Relaxed structures from a DFT study of Cr on Al's site in Al8SbAs7 (F-43m)

They can include metastable forms and reference structures, such as a clean host or a free molecule. Learned potentials proposed many of the starting structures, and made any amorphous part.

A periodic cell (Al31As28CrSb4, charge +3), relaxed in r2SCAN:
64
Lattice="0 11.485 0 -11.485 0 0 0 0 11.485" pbc="T T T"
As -8.704 2.783 0.039
As -2.882 2.855 0.02
As -8.631 8.604 0.02
Sb -11.333 0.152 0.129
Al -4.326 1.419 1.436
Al -1.459 4.34 1.388
Al -10.067 7.16 1.435
Al -7.146 10.027 1.388
Al -4.232 7.254 1.49
Al -1.497 9.989 1.535
Cr -9.921 1.566 1.585
Al -7.231 4.256 1.556
As -8.67 0.005 2.814
As -11.481 2.817 2.816
As -2.883 0.009 2.866
As -5.724 2.868 2.872
As -2.879 5.728 2.869
As -8.618 5.762 2.872
As -11.477 8.602 2.866
As -5.758 8.607 2.869
Al -7.24 1.536 4.243
Al -9.95 4.246 4.244
Al -1.512 7.243 4.248
Al -4.243 9.974 4.248
Al -1.467 1.391 4.344
Al -4.319 4.318 4.321
Al -7.168 7.167 4.321
Al -10.096 10.02 4.343
As -2.877 2.873 5.735
As -5.744 5.742 5.744
Sb -0.023 5.714 5.718
As -8.614 8.609 5.734
Sb -5.773 11.463 5.718
As -0.009 11.478 5.75
As -8.622 2.864 5.752
As -2.88 8.607 5.75
Al -10.061 1.425 7.157
Al -4.254 1.49 7.223
Al -1.51 4.248 7.239
Al -7.174 4.312 7.159
Al -9.996 7.232 7.224
Al -4.318 7.168 7.168
Al -7.24 9.976 7.239
Al -1.442 10.044 7.166
As -8.624 0.017 8.604
As -11.469 2.862 8.604
As -5.765 2.869 8.614
As -8.617 5.72 8.614
As -2.868 5.759 8.608
As -5.727 8.618 8.608
As -0.015 8.625 8.621
As -2.861 11.471 8.621
Al -4.233 4.246 9.95
Al -7.24 7.253 9.949
Al -7.142 1.383 10.029
Al -1.51 1.537 9.958
Al -10.104 4.343 10.029
Al -1.435 7.175 10.046
Al -9.948 9.975 9.958
Al -4.311 10.052 10.046
Sb -5.77 5.717 11.469
As -0.007 5.751 11.483
As -2.848 8.638 11.463
As -5.735 11.479 11.482

A periodic cell (Al31As28CrSb4, charge +3, atomic moments summing to 3.2 μB), relaxed in r2SCAN:
64
Lattice="0 11.485 0 -11.485 0 0 0 0 11.485" pbc="T T T"
Sb -11.428 0.058 0.048
As -8.657 2.829 0.002
As -2.888 2.863 0.01
As -8.623 8.598 0.01
Al -4.333 1.423 1.42
Al -1.45 4.328 1.389
Al -10.063 7.153 1.42
Al -7.158 10.036 1.39
Al -7.262 4.224 1.508
Al -4.207 7.279 1.488
Al -1.483 10.004 1.513
Cr -9.961 1.526 1.595
As -2.879 0.018 2.861
As -5.732 2.871 2.861
As -0.046 2.884 2.873
As -2.886 5.715 2.875
As -8.615 5.754 2.861
As -11.468 8.607 2.861
As -5.771 8.6 2.875
As -8.602 11.44 2.872
Al -7.238 1.519 4.221
Al -9.967 4.248 4.221
Al -1.507 7.274 4.212
Al -4.212 9.979 4.212
Al -1.454 1.41 4.332
Al -4.337 4.303 4.322
Al -7.182 7.149 4.322
Al -10.076 10.032 4.332
As -2.881 2.873 5.729
As -5.746 5.74 5.744
As -8.613 8.604 5.729
As -0.005 11.481 5.739
As -8.623 2.863 5.757
Sb -0.013 5.735 5.752
As -2.876 8.61 5.767
Sb -5.752 11.473 5.752
Al -10.066 1.421 7.168
Al -1.515 4.239 7.242
Al -7.173 4.313 7.156
Al -4.326 7.16 7.172
Al -7.247 9.971 7.242
Al -1.424 10.062 7.171
Al -4.212 1.5 7.251
Al -9.985 7.275 7.251
As -8.613 0.007 8.597
As -11.48 2.873 8.597
As -5.776 2.863 8.615
As -8.622 5.71 8.615
As -2.873 5.76 8.609
As -5.726 8.614 8.609
As -0.019 8.63 8.634
As -2.856 11.467 8.634
Al -7.18 1.4 10.05
Al -1.489 1.528 9.979
Al -4.215 4.236 9.956
Al -10.086 4.306 10.05
Al -7.25 7.271 9.956
Al -9.958 9.998 9.979
Al -1.432 7.172 10.054
Al -4.315 10.055 10.055
Sb -5.765 5.721 11.476
As -0.008 5.742 11.474
As -2.847 8.639 11.469
As -5.745 11.478 11.474

A periodic cell (Al31As28CrSb4, charge +1, atomic moments summing to 2.1 μB), relaxed in r2SCAN:
64
Lattice="0 11.485 0 -11.485 0 0 0 0 11.485" pbc="T T T"
Sb -11.433 0.053 0.031
As -8.66 2.827 0.015
As -2.889 2.87 -0.001
As -8.616 8.598 0
Al -4.323 1.425 1.426
Al -1.464 4.332 1.397
Al -10.061 7.164 1.426
Al -7.154 10.023 1.397
Al -7.241 4.244 1.492
Al -4.245 7.24 1.481
Al -1.488 9.999 1.514
Cr -9.978 1.51 1.588
As -2.882 0.009 2.866
As -5.736 2.873 2.861
As -0.031 2.889 2.873
As -8.613 5.749 2.86
As -2.88 5.739 2.874
As -11.478 8.604 2.866
As -5.747 8.606 2.874
As -8.599 11.456 2.872
Al -1.503 7.239 4.244
Al -4.247 9.983 4.243
Al -1.46 1.411 4.327
Al -7.226 1.516 4.252
Al -9.97 4.26 4.252
Al -4.323 4.311 4.31
Al -7.175 7.163 4.31
Al -10.075 10.026 4.327
As -2.88 2.874 5.733
As -5.747 5.739 5.743
Sb -0.014 5.746 5.742
As -8.612 8.606 5.733
As -2.876 8.611 5.748
Sb -5.739 11.472 5.742
As -0.005 11.481 5.74
As -8.617 2.869 5.75
Al -10.06 1.426 7.165
Al -4.25 1.498 7.241
Al -7.176 4.31 7.174
Al -1.507 4.251 7.23
Al -9.988 7.236 7.241
Al -4.316 7.169 7.17
Al -7.235 9.979 7.23
Al -1.437 10.049 7.168
As -8.61 0.006 8.595
As -11.48 2.876 8.594
As -5.757 2.867 8.613
As -8.619 5.729 8.613
As -2.875 5.751 8.611
As -5.735 8.611 8.611
As -0.012 8.625 8.623
As -2.861 11.474 8.623
Al -7.176 1.412 10.042
Al -1.496 1.53 9.98
Al -10.074 4.31 10.041
Al -4.259 4.251 9.978
Al -7.235 7.227 9.978
Al -9.956 9.989 9.98
Al -1.439 7.176 10.051
Al -4.31 10.047 10.051
Sb -5.743 5.743 11.476
As -0.005 5.743 11.474
As -2.854 8.632 11.478
As -5.743 11.481 11.474

A periodic cell (Al31As28CrSb4, charge -1, atomic moments summing to 3.2 μB), relaxed in r2SCAN with forces of up to 0.14 eV/Å left:
64
Lattice="0 11.485 0 -11.485 0 0 0 0 11.485" pbc="T T T"
As -2.886 2.878 -0.001
Sb -11.408 0.079 0.069
Al -4.324 1.422 1.424
Al -7.256 4.23 1.434
Al -1.465 4.328 1.447
Al -10.064 7.163 1.424
Al -7.158 10.021 1.447
Al -4.24 7.246 1.486
Al -1.46 10.026 1.484
Cr -9.898 1.589 1.627
As -2.88 0.004 2.872
As -5.765 2.859 2.854
As -0.113 2.889 2.877
As -8.627 5.721 2.854
As -2.9 5.752 2.876
As -11.483 8.606 2.872
As -5.735 8.586 2.876
As -8.597 11.373 2.877
Al -7.255 1.441 4.225
Al -10.045 4.231 4.225
Al -1.505 7.236 4.246
Al -4.25 9.982 4.245
Al -1.456 1.45 4.317
Al -4.337 4.298 4.3
Al -7.189 7.149 4.3
Al -10.036 10.03 4.317
As -8.632 2.854 5.714
As -2.899 2.875 5.746
As -5.752 5.734 5.739
Sb -0.01 5.753 5.748
As -8.611 8.587 5.746
Sb -5.733 11.475 5.748
As -0.006 11.479 5.726
As -2.87 8.617 5.756
Al -10.064 1.422 7.165
Al -4.246 1.495 7.244
Al -1.505 4.248 7.229
Al -7.192 4.294 7.152
Al -9.991 7.24 7.244
Al -4.317 7.17 7.171
Al -7.238 9.981 7.229
Al -1.425 10.061 7.179
As -8.608 0.002 8.602
As -2.855 0.003 8.628
As -5.747 2.871 8.591
As 0.001 2.878 8.602
As -8.615 5.739 8.591
As -2.872 5.754 8.614
As -11.483 8.631 8.628
As -5.732 8.614 8.613
Al -7.175 1.451 10.041
Al -1.463 1.497 10.025
Al -4.26 4.247 9.979
Al -10.035 4.311 10.041
Al -7.239 7.226 9.979
Al -9.989 10.024 10.025
Al -1.429 7.18 10.057
Al -4.306 10.057 10.057
As -8.61 2.876 11.401
As -0.01 5.732 11.477
Sb -5.732 5.753 11.477
As -8.608 8.6 11.484
As -2.853 8.633 11.482
As -5.754 11.475 11.476

A periodic cell (Al31As28CrSb4, charge -3), relaxed in r2SCAN with forces of up to 0.13 eV/Å left:
64
Lattice="0 11.485 0 -11.485 0 0 0 0 11.485" pbc="T T T"
Sb -5.759 5.728 0.027
As -0.026 5.722 0.004
As -5.765 11.46 0.004
Sb -11.378 0.108 0.132
Al -4.319 1.413 1.433
Cr -9.808 1.678 1.355
Al -10.073 7.167 1.432
Al -1.467 10.019 1.448
Al -7.278 4.207 1.527
Al -1.413 4.237 1.487
Al -4.246 7.241 1.486
Al -7.249 10.073 1.487
As -8.736 0.096 2.777
As -11.391 2.751 2.777
As -5.749 2.844 2.887
As -8.642 5.737 2.886
As -2.887 5.727 2.863
As -5.76 8.599 2.863
As -0.014 8.609 2.869
As -2.877 11.473 2.868
Al -7.298 1.435 4.213
Al -10.051 4.188 4.213
Al -1.507 7.217 4.241
Al -4.269 9.979 4.241
Al -1.404 1.466 4.258
Al -4.328 4.289 4.306
Al -7.198 7.158 4.305
Al -10.02 10.082 4.257
As -8.625 2.861 5.735
As -2.867 2.875 5.721
As -5.763 5.723 5.742
Sb -0.004 5.739 5.748
As -8.611 8.619 5.721
As -2.888 8.598 5.745
Sb -5.747 11.482 5.748
As -0.017 11.469 5.722
Al -10.071 1.414 7.161
Al -4.231 1.496 7.223
Al -1.509 4.235 7.239
Al -7.204 4.282 7.18
Al -4.329 7.157 7.177
Al -9.99 7.255 7.222
Al -7.251 9.977 7.239
Al -1.443 10.044 7.172
As -5.748 2.846 8.596
As -0.026 2.847 8.607
As -8.641 5.738 8.595
As -2.894 5.73 8.62
As -5.756 8.592 8.62
As -0.021 8.602 8.61
As -8.639 11.46 8.607
As -2.884 11.465 8.611
Al -7.188 1.389 10.037
Al -1.474 1.426 10.034
Al -4.276 4.222 10.002
Al -10.097 4.298 10.037
Al -7.265 7.21 10.002
Al -10.061 10.012 10.033
Al -1.447 7.151 10.056
Al -4.335 10.04 10.056
As -8.528 2.958 11.33
As -2.877 2.856 11.48
As -8.63 8.609 11.48
As -2.869 8.617 11.455

A periodic cell (Al31As28CrSb4, charge -3, atomic moments summing to 3.4 μB), relaxed in r2SCAN with forces of up to 0.12 eV/Å left:
64
Lattice="0 11.485 0 -11.485 0 0 0 0 11.485" pbc="T T T"
Sb -5.776 5.71 0.033
Sb -11.366 0.12 0.123
Al -4.308 1.433 1.431
Al -10.054 7.178 1.431
Al -1.456 10.03 1.45
Al -7.344 4.142 1.488
Al -1.474 4.314 1.456
Al -4.253 7.233 1.484
Al -7.172 10.012 1.456
Cr -9.789 1.697 1.724
As -5.746 2.852 2.86
As -0.132 2.922 2.902
As -8.634 5.74 2.859
As -2.898 5.756 2.873
As -5.731 8.588 2.873
As -0.006 8.612 2.861
As -8.563 11.355 2.903
As -2.875 11.48 2.86
Al -7.3 1.471 4.186
Al -10.014 4.184 4.184
Al -1.498 7.234 4.241
Al -4.251 9.987 4.241
Al -1.466 1.462 4.298
Al -4.326 4.286 4.288
Al -7.201 7.16 4.288
Al -10.024 10.021 4.298
Sb -5.739 0.016 5.745
As -8.623 2.863 5.73
As -2.902 2.874 5.741
Sb -11.47 5.746 5.744
As -5.757 5.73 5.734
As -8.612 8.584 5.741
As -2.868 8.617 5.746
As -0.005 11.482 5.717
Al -10.053 1.433 7.172
Al -1.514 4.246 7.227
Al -7.206 4.28 7.175
Al -4.312 7.174 7.172
Al -7.24 9.972 7.228
Al -1.435 10.052 7.18
Al -4.234 1.502 7.259
Al -9.984 7.252 7.258
As -2.848 0 8.627
As -5.739 2.875 8.591
As -0.012 2.87 8.595
As -8.612 5.748 8.592
As -2.88 5.756 8.612
As -5.731 8.606 8.613
As -0.002 8.638 8.626
As -8.616 11.474 8.596
Al -7.187 1.452 10.015
Al -1.444 1.464 10.037
Al -4.265 4.245 9.985
Al -10.035 4.299 10.015
Al -7.241 7.221 9.986
Al -1.44 7.185 10.044
Al -10.022 10.041 10.037
Al -4.301 10.046 10.044
As -8.607 2.879 11.348
As -2.877 2.874 11.47
As -0.009 5.735 11.473
As -8.612 8.609 11.47
As -2.87 8.616 11.474
As -5.751 11.477 11.472

A periodic cell (Al31As28CrSb4, charge -2, atomic moments summing to 3.6 μB), relaxed in r2SCAN with forces of up to 0.11 eV/Å left:
64
Lattice="0 11.485 0 -11.485 0 0 0 0 11.485" pbc="T T T"
Sb -5.76 5.726 0.025
Sb -11.359 0.128 0.122
Al -4.318 1.422 1.421
Al -1.469 4.315 1.449
Al -10.064 7.169 1.421
Al -7.171 10.017 1.45
Al -1.444 10.042 1.437
Al -7.307 4.179 1.46
Al -4.25 7.236 1.482
Cr -9.799 1.687 1.721
As -5.757 2.852 2.856
As -0.128 2.922 2.905
As -8.634 5.729 2.856
As -2.898 5.754 2.874
As -5.732 8.588 2.874
As -0.008 8.614 2.858
As -8.564 11.358 2.905
As -2.873 11.479 2.858
Al -7.281 1.452 4.204
Al -10.035 4.205 4.204
Al -1.493 7.232 4.245
Al -4.255 9.994 4.244
Al -1.458 1.457 4.303
Al -4.333 4.293 4.294
Al -7.193 7.153 4.294
Al -10.029 10.028 4.303
Sb -5.734 0.012 5.747
As -8.629 2.857 5.723
As -2.901 2.873 5.746
As -5.755 5.731 5.734
Sb -11.475 5.751 5.747
As -8.613 8.585 5.746
As -2.87 8.616 5.746
As -0.007 11.479 5.715
Al -10.064 1.422 7.164
Al -7.197 4.29 7.158
Al -1.503 4.252 7.22
Al -4.317 7.169 7.166
Al -7.234 9.983 7.22
Al -1.427 10.06 7.173
Al -4.244 1.495 7.251
Al -9.991 7.242 7.251
As -2.852 -0.001 8.626
As -5.746 2.873 8.595
As -0.015 2.868 8.598
As -8.613 5.74 8.595
As -2.879 5.75 8.611
As -5.736 8.607 8.612
As -0.002 8.634 8.626
As -8.618 11.472 8.598
Al -7.185 1.446 10.029
Al -1.441 1.454 10.043
Al -10.041 4.301 10.029
Al -4.271 4.25 9.99
Al -7.235 7.215 9.991
Al -10.032 10.046 10.043
Al -1.433 7.178 10.051
Al -4.308 10.053 10.051
As -8.6 2.886 11.366
As -2.881 2.869 11.469
As -0.014 5.729 11.474
As -8.618 8.605 11.469
As -2.865 8.621 11.476
As -5.758 11.471 11.473

A periodic cell (Al31As28CrSb4, atomic moments summing to 2.7 μB), relaxed in r2SCAN with forces of up to 0.12 eV/Å left:
64
Lattice="0 11.485 0 -11.485 0 0 0 0 11.485" pbc="T T T"
As -2.883 2.865 0.001
As -8.621 8.603 0
As -2.852 8.634 0
Sb -11.406 0.081 0.072
Al -4.325 1.42 1.428
Al -1.435 4.287 1.431
Al -10.066 7.162 1.428
Al -7.2 10.051 1.431
Cr -9.865 1.621 1.548
Al -7.241 4.246 1.451
Al -4.242 7.245 1.485
Al -1.467 10.02 1.499
As -2.885 -0.001 2.873
As -0.047 2.812 2.905
As -5.76 2.862 2.853
As -8.625 5.725 2.853
As -2.881 5.726 2.868
As -5.76 8.606 2.869
As -0.002 8.601 2.873
As -8.674 11.439 2.904
Al -7.257 1.484 4.241
Al -10.002 4.229 4.241
Al -1.508 7.228 4.243
Al -4.257 9.977 4.243
Al -1.473 1.412 4.348
Al -4.334 4.298 4.3
Al -7.188 7.152 4.3
Al -10.074 10.013 4.348
As -8.623 2.863 5.747
As -2.896 2.875 5.743
As -5.748 5.738 5.735
Sb -0.01 5.744 5.738
As -8.611 8.591 5.743
As -2.878 8.608 5.749
Sb -5.742 11.476 5.737
As -0.018 11.468 5.756
Al -10.065 1.421 7.17
Al -4.249 1.493 7.239
Al -7.178 4.308 7.163
Al -1.507 4.253 7.227
Al -9.993 7.238 7.239
Al -4.318 7.168 7.171
Al -7.233 9.979 7.227
Al -1.443 10.043 7.189
As -8.607 0 8.594
As -5.734 2.88 8.592
As -0.002 2.879 8.594
As -8.606 5.752 8.592
As -2.871 5.755 8.613
As -5.731 8.616 8.614
As -0.006 8.622 8.633
As -2.864 11.48 8.634
Al -7.156 1.436 10.009
Al -1.47 1.508 10.006
Al -10.05 4.33 10.009
Al -4.25 4.253 9.984
Al -7.233 7.235 9.985
Al -9.979 10.017 10.006
Al -1.433 7.171 10.065
Al -4.315 10.053 10.065
As -8.58 2.906 11.366
As -0.003 5.723 11.481
Sb -5.731 5.754 11.477
As -5.763 11.483 11.481

A periodic cell (Al31As28CrSb4, charge +3), relaxed in r2SCAN:
64
Lattice="0 11.485 0 -11.485 0 0 0 0 11.485" pbc="T T T"
Sb -11.475 0.009 0.001
Al -4.304 1.44 1.416
Al -1.409 4.307 1.417
Al -10.044 7.179 1.416
Al -7.177 10.075 1.417
Al -9.986 1.498 1.496
Al -7.243 4.241 1.482
Al -4.235 7.248 1.472
Al -1.48 10.003 1.473
As -2.88 5.733 2.843
As -5.751 8.604 2.843
As -2.852 0 2.867
As -5.731 2.884 2.871
As -0.007 2.87 2.868
As -8.6 5.752 2.87
As 0.001 8.632 2.868
As -8.614 11.477 2.868
Al -7.237 1.498 4.212
Al -9.986 4.247 4.212
Al -1.479 7.213 4.187
Al -4.271 10.006 4.186
Al -1.418 1.433 4.308
Al -4.271 4.3 4.296
Al -7.184 7.213 4.296
Al -10.051 10.066 4.309
As -8.603 2.88 5.743
As -2.876 2.861 5.735
As -8.622 8.608 5.735
As -0.01 11.474 5.739
As -5.688 5.796 5.787
Sb -0.002 5.753 5.753
Sb -5.732 11.482 5.753
As -2.993 8.492 5.894
Al -10.051 1.433 7.173
Al -4.236 1.502 7.242
Al -1.492 4.229 7.208
Al -7.182 4.303 7.213
Cr -4.34 7.141 7.184
Al -9.982 7.248 7.242
Al -7.254 9.991 7.209
Al -1.401 10.083 7.232
As -2.926 5.824 8.549
As -5.658 8.557 8.549
As -8.601 0.003 8.613
As -2.869 0.009 8.615
As -11.482 2.883 8.613
As -5.755 2.854 8.613
As -8.63 5.729 8.614
As -11.474 8.616 8.616
Al -1.471 1.499 9.991
Al -4.264 4.234 9.983
Al -7.25 7.222 9.983
Al -9.984 10.013 9.991
Al -7.18 1.431 10.065
Al -10.053 4.303 10.066
Al -1.409 7.212 10.063
Al -4.272 10.075 10.063
As -8.617 2.866 11.48
As -2.855 2.882 11.473
Sb -5.743 5.742 11.481
As -0.001 5.743 11.473
As -8.602 8.629 11.474
As -2.869 8.615 11.47
As -5.741 11.483 11.474

A periodic cell (Al31As28CrSb4, charge +3, atomic moments summing to 3.2 μB), relaxed in r2SCAN:
64
Lattice="0 11.485 0 -11.485 0 0 0 0 11.485" pbc="T T T"
As -2.868 2.87 0.013
Sb -5.746 5.739 0.006
As -8.614 8.616 0.013
Sb -0.004 11.48 0.008
Al -4.31 1.418 1.43
Al -1.417 4.315 1.419
Al -10.066 7.174 1.43
Al -7.169 10.067 1.42
Al -9.966 1.517 1.495
Al -7.244 4.24 1.492
Al -4.223 7.261 1.494
Al -1.498 9.986 1.502
As -2.865 0.002 2.873
As -5.733 2.876 2.863
As -0.015 2.866 2.87
As -2.871 5.722 2.86
As -8.608 5.751 2.863
As -11.481 8.618 2.874
As -5.761 8.613 2.86
As -8.618 11.469 2.87
Al -7.241 1.516 4.22
Al -9.968 4.243 4.22
Al -1.495 7.235 4.221
Al -4.249 9.989 4.221
Al -1.425 1.417 4.312
Al -4.292 4.305 4.303
Al -7.179 7.192 4.303
Al -10.067 10.059 4.311
Sb -5.748 0.004 5.742
As -2.866 2.864 5.719
Sb -11.48 5.736 5.742
As -5.718 5.766 5.745
As -8.619 8.617 5.72
As -0.009 11.475 5.739
As -8.614 2.87 5.752
As -2.9 8.584 5.78
Al -10.064 1.42 7.162
Al -4.223 1.517 7.234
Al -1.484 4.224 7.21
Al -7.172 4.312 7.171
Cr -4.316 7.168 7.201
Al -9.967 7.261 7.234
Al -7.26 10 7.211
Al -1.422 10.062 7.188
As -8.609 0.017 8.613
As -11.467 2.874 8.613
As -5.759 2.865 8.609
As -8.618 5.724 8.608
As -2.859 5.761 8.593
As -5.723 8.624 8.594
As -0.005 8.616 8.614
As -2.868 11.479 8.615
Al -1.489 1.518 9.968
Al -4.238 4.236 9.968
Al -7.249 7.246 9.968
Al -9.966 9.995 9.968
Al -7.172 1.429 10.06
Al -10.055 4.312 10.059
Al -1.414 7.198 10.067
Al -4.286 10.069 10.067
As -5.745 -0.001 11.477
As -8.612 2.872 11.468
As 0 5.739 11.477
As -2.865 8.618 11.474

A periodic cell (Al31As28CrSb4, charge +1, atomic moments summing to 2.1 μB), relaxed in r2SCAN:
64
Lattice="0 11.485 0 -11.485 0 0 0 0 11.485" pbc="T T T"
Sb -11.482 0.003 0.001
As -2.863 2.872 -0.001
Sb -5.738 5.747 -0.001
As -8.611 8.621 -0.001
Al -4.3 1.425 1.431
Al -1.423 4.309 1.424
Al -10.058 7.184 1.431
Al -7.175 10.061 1.424
Al -9.985 1.499 1.489
Al -7.234 4.25 1.483
Al -4.245 7.239 1.486
Al -1.487 9.997 1.493
As -5.738 2.875 2.864
As -0.003 2.87 2.866
As -8.608 5.746 2.864
As -2.868 5.736 2.854
As -5.747 8.616 2.854
As -0.003 8.619 2.874
As -8.614 11.481 2.866
As -2.865 11.481 2.874
Al -7.236 1.497 4.238
Al -9.987 4.247 4.238
Al -1.492 7.213 4.238
Al -4.271 9.992 4.238
Al -1.425 1.424 4.304
Al -4.284 4.306 4.295
Al -7.178 7.2 4.295
Al -10.059 10.058 4.304
Sb -5.74 0.01 5.736
As -8.61 2.874 5.739
As -2.87 2.863 5.726
Sb -11.475 5.743 5.736
As -5.718 5.767 5.746
As -8.621 8.614 5.726
As -0.009 11.475 5.738
As -2.904 8.58 5.776
Al -10.056 1.428 7.16
Al -4.246 1.496 7.231
Al -1.477 4.232 7.199
Al -7.178 4.306 7.181
Al -9.988 7.237 7.231
Cr -4.311 7.173 7.205
Al -7.252 10.007 7.199
Al -1.428 10.056 7.197
As -8.611 0.009 8.615
As -2.865 0.007 8.61
As -11.474 2.873 8.615
As -5.743 2.871 8.604
As -8.613 5.741 8.604
As -2.863 5.754 8.595
As -11.477 8.619 8.61
As -5.73 8.621 8.595
Al -7.171 1.439 10.049
Al -1.484 1.496 9.991
Al -4.261 4.239 9.995
Al -10.045 4.313 10.049
Al -7.245 7.223 9.995
Al -9.987 9.999 9.992
Al -1.414 7.206 10.058
Al -4.278 10.07 10.059
As -5.744 0.001 11.475
As -8.61 2.874 11.473
As -11.482 5.74 11.475
As -2.865 8.619 11.48

A periodic cell (Al31As28CrSb4, charge -1, atomic moments summing to 3.2 μB), relaxed in r2SCAN with forces of up to 0.14 eV/Å left:
64
Lattice="0 11.485 0 -11.485 0 0 0 0 11.485" pbc="T T T"
As -2.865 2.864 0.009
Sb -5.747 5.739 0.005
As -8.619 8.619 0.009
As -2.859 8.625 0.004
Al -4.305 1.43 1.424
Al -1.43 4.317 1.426
Al -10.054 7.179 1.424
Al -7.166 10.054 1.426
Al -9.989 1.495 1.488
Al -7.24 4.244 1.489
Al -4.247 7.237 1.489
Al -1.483 10.001 1.498
As -2.863 0.024 2.86
As -5.742 2.852 2.852
As -0.005 2.873 2.865
As -8.632 5.742 2.851
As -2.867 5.739 2.868
As -11.46 8.621 2.86
As -5.744 8.616 2.868
As -8.611 11.479 2.865
Al -7.236 1.487 4.25
Al -9.997 4.248 4.25
Al -1.492 7.267 4.237
Al -4.217 9.992 4.237
Al -1.431 1.439 4.315
Al -4.344 4.314 4.293
Al -7.17 7.141 4.293
Al -10.045 10.053 4.315
As -11.476 0.008 5.738
As -8.626 2.858 5.742
As -2.878 2.887 5.729
As -5.77 5.714 5.698
Sb -0.005 5.747 5.735
As -8.597 8.606 5.729
As -2.839 8.645 5.71
Sb -5.737 11.478 5.735
Al -7.167 4.317 7.132
Al -1.436 10.048 7.14
Al -10.055 1.429 7.164
Al -4.248 1.494 7.23
Al -1.521 4.28 7.247
Al -9.99 7.236 7.23
Cr -4.31 7.174 7.17
Al -7.204 9.963 7.248
As -8.604 0.002 8.603
As -11.482 2.879 8.603
As -5.744 2.883 8.601
As -8.602 5.739 8.602
As -0.003 8.62 8.608
As -2.864 11.481 8.608
As -2.871 5.758 8.672
As -5.726 8.612 8.671
Al -7.166 1.436 10.039
Al -1.491 1.496 9.985
Al -4.238 4.248 10
Al -10.048 4.318 10.04
Al -7.237 7.246 9.999
Al -9.987 9.993 9.984
Al -1.426 7.171 10.06
Al -4.313 10.057 10.06
Sb -11.48 0.004 11.479
As -5.741 0.013 11.483
As -8.614 2.87 11.466
As -11.47 5.743 11.484

A periodic cell (Al31As28CrSb4, charge -3), relaxed in r2SCAN with forces of up to 0.13 eV/Å left:
64
Lattice="0 11.485 0 -11.485 0 0 0 0 11.485" pbc="T T T"
As -5.742 0.003 0.01
As -2.871 2.881 0.002
As -11.482 5.743 0.01
As -8.603 8.613 0.002
Al -4.302 1.45 1.44
Al -10.034 7.182 1.44
Al -9.981 1.503 1.511
Al -7.233 4.251 1.493
Al -1.453 4.3 1.45
Al -4.243 7.241 1.497
Al -7.184 10.03 1.451
Al -1.514 9.97 1.498
As -2.869 0.019 2.861
As -5.731 2.88 2.867
As -0.01 2.871 2.871
As -2.872 5.738 2.878
As -8.603 5.753 2.867
As -11.465 8.614 2.861
As -5.746 8.612 2.879
As -8.613 11.473 2.87
Al -7.246 1.501 4.23
Al -9.983 4.238 4.23
Al -1.509 7.266 4.242
Al -4.216 9.975 4.242
Al -1.444 1.435 4.311
Al -4.338 4.323 4.338
Al -7.16 7.146 4.338
Al -10.049 10.04 4.311
As -11.474 0.01 5.747
As -8.613 2.87 5.728
As -2.864 2.875 5.739
Sb -0.002 5.738 5.74
As -8.608 8.62 5.739
As -2.855 8.628 5.739
Sb -5.747 11.482 5.739
As -5.716 5.768 5.804
Cr -4.271 7.213 7.122
Al -10.041 1.443 7.176
Al -4.239 1.502 7.25
Al -7.16 4.324 7.165
Al -9.982 7.246 7.25
Al -1.455 10.029 7.159
Al -1.522 4.26 7.292
Al -7.223 9.961 7.293
As -2.916 5.807 8.547
As -5.676 8.569 8.548
As -8.612 0.019 8.616
As -11.465 2.871 8.616
As -5.751 2.874 8.607
As -8.61 5.733 8.607
As -0.011 8.619 8.61
As -2.865 11.474 8.609
Al -4.199 4.259 9.923
Al -7.226 7.285 9.922
Al -7.173 1.437 10.043
Al -1.514 1.507 9.971
Al -10.047 4.311 10.043
Al -1.463 7.139 10.008
Al -9.977 9.971 9.971
Al -4.344 10.022 10.009
Sb -5.738 5.747 11.448
As -8.612 2.872 11.477
As -2.873 8.611 11.46
Sb -0.001 11.483 11.48

A periodic cell (Al31As28CrSb4, charge -3, atomic moments summing to 3.5 μB), relaxed in r2SCAN with forces of up to 0.11 eV/Å left:
64
Lattice="0 11.485 0 -11.485 0 0 0 0 11.485" pbc="T T T"
Sb -11.482 0 0.001
As -5.743 0.016 0.009
As -2.864 2.863 0.009
As -11.468 5.74 0.008
As -8.623 8.62 0.01
Al -4.294 1.437 1.433
Al -1.446 4.305 1.44
Al -10.047 7.189 1.433
Al -7.178 10.037 1.441
Al -9.978 1.506 1.5
Al -7.24 4.245 1.494
Al -4.242 7.242 1.496
Al -1.508 9.976 1.504
As -5.728 2.861 2.848
As -8.624 5.756 2.849
As -2.871 0.022 2.859
As -0.005 2.873 2.865
As -2.869 5.74 2.874
As -11.461 8.613 2.859
As -5.743 8.615 2.875
As -8.61 11.478 2.865
Al -7.241 1.504 4.235
Al -9.98 4.244 4.236
Al -1.508 7.28 4.248
Al -4.203 9.976 4.249
Al -1.445 1.44 4.307
Al -4.343 4.315 4.313
Al -7.168 7.14 4.313
Al -10.043 10.038 4.308
As -11.477 0.006 5.736
As -8.625 2.859 5.739
As -2.866 2.885 5.732
As -5.773 5.71 5.705
Sb -0.002 5.74 5.736
As -8.596 8.618 5.732
As -2.84 8.643 5.713
Sb -5.746 11.481 5.734
Al -7.168 4.315 7.136
Al -1.453 10.03 7.139
Al -10.051 1.434 7.167
Al -4.241 1.501 7.236
Al -9.982 7.244 7.236
Cr -4.307 7.178 7.17
Al -1.499 4.249 7.279
Al -7.236 9.986 7.281
As -8.625 0.03 8.611
As -11.455 2.861 8.612
As -5.738 2.889 8.604
As -8.594 5.746 8.604
As -2.831 5.726 8.638
As -0.01 8.616 8.607
As -5.759 8.653 8.638
As -2.868 11.474 8.607
Al -7.17 1.446 10.035
Al -1.501 1.498 9.976
Al -10.036 4.314 10.035
Al -4.197 4.255 9.97
Al -1.443 7.141 10.039
Al -7.23 7.288 9.971
Al -9.986 9.983 9.975
Al -4.344 10.041 10.039
As -8.608 2.875 11.465
Sb -5.742 5.742 11.469
As -2.869 8.616 11.463
